Calculated properties

- lithium zinc oxide LiZn2O3 (C2/c): PBEsol mass density 5.643 g/cm³, mean nearest-neighbour (NN) spacing 2.057 angstrom, lattice parameter a 5.132 angstrom, lattice parameter b 8.855 angstrom, c lattice constant 9.762 angstrom, angle between the a and c axes of the conventional cell 99.76 °